Simulation summary

| Formula | Symmetry | Theory | Result |
|---|---|---|---|
| IrCdTlH<sub>6</sub> | P312 | r2SCAN meta-GGA | iridium electric field gradient (V<sub>zz</sub>) -2.02 ×10²¹ V/m²; EFG asymmetry parameter η at the Ir site 0.00; magnitude of C<sub>Q</sub>(Ir) 40.0 MHz; highest zero-field quadrupole resonance frequency of the Ir nuclei 20.0 MHz |
| La<sub>3</sub>Au<sub>2</sub>Zn | P4/mmm | r2SCAN meta-GGA | gold electric field gradient (V<sub>zz</sub>) -3.06 ×10²¹ V/m²; EFG asymmetry parameter η at the Au site 0.00; magnitude of C<sub>Q</sub>(Au) 40.4 MHz; highest zero-field quadrupole resonance frequency of the Au nuclei 20.2 MHz |
| Ag<sub>2</sub>HgSnI<sub>6</sub> | P1 | r²SCAN+rVV10 | mercury electric field gradient (V<sub>zz</sub>) 42.7 ×10²¹ V/m²; EFG asymmetry parameter η at the Hg site 0.05; magnitude of C<sub>Q</sub>(Hg) 400 MHz; highest zero-field quadrupole resonance frequency of the Hg nuclei 200 MHz |
| YRhAgAu | Pmmm | r2SCAN meta-GGA | gold electric field gradient (V<sub>zz</sub>) 15.5 ×10²¹ V/m²; EFG asymmetry parameter η at the Au site 0.75; magnitude of C<sub>Q</sub>(Au) 205 MHz; highest zero-field quadrupole resonance frequency of the Au nuclei 112 MHz |
| HfCoNiPt | Pmmm | r2SCAN meta-GGA | platinum electric field gradient (V<sub>zz</sub>) 8.05 ×10²¹ V/m²; EFG asymmetry parameter η at the Pt site 0.82 |
| La6YAl2 | C2/m | r2SCAN meta-GGA | yttrium electric field gradient (V<sub>zz</sub>) 4.21 ×10²¹ V/m²; EFG asymmetry parameter η at the Y site 0.15; aluminum electric field gradient (V<sub>zz</sub>) 1.13 ×10²¹ V/m²; EFG asymmetry parameter η at the Al site 0.26; magnitude of C<sub>Q</sub>(Al) 4.00 MHz; highest zero-field quadrupole resonance frequency of the Al nuclei 1.18 MHz |
| NbRuAu | Cmcm | r2SCAN meta-GGA | gold electric field gradient (V<sub>zz</sub>) -3.13 ×10²¹ V/m²; EFG asymmetry parameter η at the Au site 0.93; magnitude of C<sub>Q</sub>(Au) 41.5 MHz; highest zero-field quadrupole resonance frequency of the Au nuclei 23.5 MHz |
| La<sub>2</sub>TaIr<sub>3</sub>Si<sub>4</sub> | P-4m2 | r2SCAN meta-GGA | tantalum electric field gradient (V<sub>zz</sub>) 10.7 ×10²¹ V/m² |
| Y<sub>8</sub>FeAg<sub>2</sub> | C2/m | r2SCAN meta-GGA | iron electric field gradient (V<sub>zz</sub>) -8.17 ×10²¹ V/m²; EFG asymmetry parameter η at the Fe site 0.30; silver electric field gradient (V<sub>zz</sub>) -9.34 ×10²¹ V/m²; EFG asymmetry parameter η at the Ag site 0.42 |
| Ni<sub>2</sub>Ir | C2/m | r2SCAN meta-GGA | iridium electric field gradient (V<sub>zz</sub>) -2.70 ×10²¹ V/m²; EFG asymmetry parameter η at the Ir site 0.47; magnitude of C<sub>Q</sub>(Ir) 53.3 MHz; highest zero-field quadrupole resonance frequency of the Ir nuclei 27.6 MHz |
| Ba<sub>2</sub>Ag<sub>2</sub>Au<sub>4</sub>Al | I4/mmm | r2SCAN meta-GGA | gold electric field gradient (V<sub>zz</sub>) -24.9 ×10²¹ V/m²; EFG asymmetry parameter η at the Au site 0.21; magnitude of C<sub>Q</sub>(Au) 329 MHz; highest zero-field quadrupole resonance frequency of the Au nuclei 166 MHz |
| barium silver nitride Ba6AgN | R-3 | r2SCAN meta-GGA | nitrogen electric field gradient (V<sub>zz</sub>) 0.00 ×10²¹ V/m² |
| AgAuGa | P-6m2 | r2SCAN meta-GGA | silver electric field gradient (V<sub>zz</sub>) -0.19 ×10²¹ V/m²; gold electric field gradient (V<sub>zz</sub>) 3.36 ×10²¹ V/m²; EFG asymmetry parameter η at the Au site 0.00; magnitude of C<sub>Q</sub>(Au) 44.4 MHz; highest zero-field quadrupole resonance frequency of the Au nuclei 22.2 MHz |
| AgHg<sub>2</sub>AlTe<sub>4</sub> | I-42m | r²SCAN+rVV10 | mercury electric field gradient (V<sub>zz</sub>) -1.91 ×10²¹ V/m²; EFG asymmetry parameter η at the Hg site 0.00; magnitude of C<sub>Q</sub>(Hg) 17.8 MHz; highest zero-field quadrupole resonance frequency of the Hg nuclei 8.92 MHz |
| Pd<sub>2</sub>Ag<sub>9</sub>Au | P-1 | r2SCAN meta-GGA | gold electric field gradient (V<sub>zz</sub>) -7.17 ×10²¹ V/m²; EFG asymmetry parameter η at the Au site 0.20; magnitude of C<sub>Q</sub>(Au) 94.8 MHz; highest zero-field quadrupole resonance frequency of the Au nuclei 47.7 MHz |
| CaY<sub>2</sub>In<sub>2</sub> | P4/mbm | r2SCAN meta-GGA | calcium electric field gradient (V<sub>zz</sub>) 2.75 ×10²¹ V/m²; EFG asymmetry parameter η at the Ca site 0.00; magnitude of C<sub>Q</sub>(Ca) 2.72 MHz; highest zero-field quadrupole resonance frequency of the Ca nuclei 0.582 MHz |
| FeBON | Pmc21 | r2SCAN meta-GGA | oxygen electric field gradient (V<sub>zz</sub>) -9.48 ×10²¹ V/m²; EFG asymmetry parameter η at the O site 0.66; magnitude of C<sub>Q</sub>(O) 5.87 MHz; highest zero-field quadrupole resonance frequency of the O nuclei 1.64 MHz; nitrogen electric field gradient (V<sub>zz</sub>) -1.19 ×10²¹ V/m²; EFG asymmetry parameter η at the N site 0.17 |
| NaAu2 | Fd-3m | r2SCAN meta-GGA | gold electric field gradient (V<sub>zz</sub>) -30.0 ×10²¹ V/m²; EFG asymmetry parameter η at the Au site 0.00; magnitude of C<sub>Q</sub>(Au) 397 MHz; highest zero-field quadrupole resonance frequency of the Au nuclei 198 MHz |
| Au<sub>2</sub>TiSn | P4/mmm | r2SCAN meta-GGA | gold electric field gradient (V<sub>zz</sub>) 6.05 ×10²¹ V/m²; EFG asymmetry parameter η at the Au site 0.65; magnitude of C<sub>Q</sub>(Au) 80.1 MHz; highest zero-field quadrupole resonance frequency of the Au nuclei 42.8 MHz |
| CaAuAl3 | I4mm | r2SCAN meta-GGA | gold electric field gradient (V<sub>zz</sub>) -15.0 ×10²¹ V/m²; EFG asymmetry parameter η at the Au site 0.00 |
| Y3IrPtIn3 | P-6 | r2SCAN meta-GGA | iridium electric field gradient (V<sub>zz</sub>) 33.3 ×10²¹ V/m²; EFG asymmetry parameter η at the Ir site 0.00; magnitude of C<sub>Q</sub>(Ir) 658 MHz; highest zero-field quadrupole resonance frequency of the Ir nuclei 329 MHz |
| Pd2PtGa | P4/mmm | r2SCAN meta-GGA | platinum electric field gradient (V<sub>zz</sub>) -12.7 ×10²¹ V/m²; EFG asymmetry parameter η at the Pt site 0.00 |
| Sr<sub>2</sub>PtAl | R3m | r²SCAN+rVV10 | platinum electric field gradient (V<sub>zz</sub>) 12.4 ×10²¹ V/m²; EFG asymmetry parameter η at the Pt site 0.00 |
| KAgHgSe<sub>2</sub> | C2/m | r²SCAN+rVV10 | mercury electric field gradient (V<sub>zz</sub>) 47.4 ×10²¹ V/m²; EFG asymmetry parameter η at the Hg site 0.35; magnitude of C<sub>Q</sub>(Hg) 443 MHz; highest zero-field quadrupole resonance frequency of the Hg nuclei 226 MHz |
| Ca<sub>5</sub>AuSi<sub>2</sub> | I4/mcm | r2SCAN meta-GGA | gold electric field gradient (V<sub>zz</sub>) -7.28 ×10²¹ V/m²; EFG asymmetry parameter η at the Au site 0.00; magnitude of C<sub>Q</sub>(Au) 96.3 MHz; highest zero-field quadrupole resonance frequency of the Au nuclei 48.2 MHz |
| CrCoPt<sub>2</sub> | P4/mmm | r2SCAN meta-GGA | platinum electric field gradient (V<sub>zz</sub>) 10.2 ×10²¹ V/m²; EFG asymmetry parameter η at the Pt site 0.48 |
| LaY<sub>2</sub>Mg<sub>3</sub>Pt<sub>3</sub> | Amm2 | r2SCAN meta-GGA | lanthanum electric field gradient (V<sub>zz</sub>) -0.28 ×10²¹ V/m²; magnitude of C<sub>Q</sub>(La) 1.40 MHz; highest zero-field quadrupole resonance frequency of the La nuclei 0.299 MHz |
| Pd<sub>2</sub>PtBi<sub>6</sub> | P-31m | r²SCAN+rVV10 | palladium electric field gradient (V<sub>zz</sub>) 0.02 ×10²¹ V/m²; platinum electric field gradient (V<sub>zz</sub>) -3.68 ×10²¹ V/m²; EFG asymmetry parameter η at the Pt site 0.00 |
| Sr<sub>3</sub>Ir<sub>2</sub>Ga<sub>9</sub> | Immm | r2SCAN meta-GGA | iridium electric field gradient (V<sub>zz</sub>) 18.5 ×10²¹ V/m²; EFG asymmetry parameter η at the Ir site 0.31; magnitude of C<sub>Q</sub>(Ir) 366 MHz; highest zero-field quadrupole resonance frequency of the Ir nuclei 186 MHz |
| HfPt<sub>6</sub>Zn<sub>5</sub> | Cmmm | r2SCAN meta-GGA | hafnium electric field gradient (V<sub>zz</sub>) -13.5 ×10²¹ V/m²; EFG asymmetry parameter η at the Hf site 0.37; magnitude of C<sub>Q</sub>(Hf) 1099 MHz; highest zero-field quadrupole resonance frequency of the Hf nuclei 232 MHz |
| Ca<sub>2</sub>SnIrO<sub>6</sub> | P2<sub>1</sub>/c | r2SCAN meta-GGA | iridium electric field gradient (V<sub>zz</sub>) -28.9 ×10²¹ V/m²; EFG asymmetry parameter η at the Ir site 0.61; magnitude of C<sub>Q</sub>(Ir) 571 MHz; highest zero-field quadrupole resonance frequency of the Ir nuclei 303 MHz |
| La<sub>5</sub>AuZn<sub>4</sub> | P4/mmm | r2SCAN meta-GGA | gold electric field gradient (V<sub>zz</sub>) -5.94 ×10²¹ V/m²; EFG asymmetry parameter η at the Au site 0.00; magnitude of C<sub>Q</sub>(Au) 78.5 MHz; highest zero-field quadrupole resonance frequency of the Au nuclei 39.3 MHz |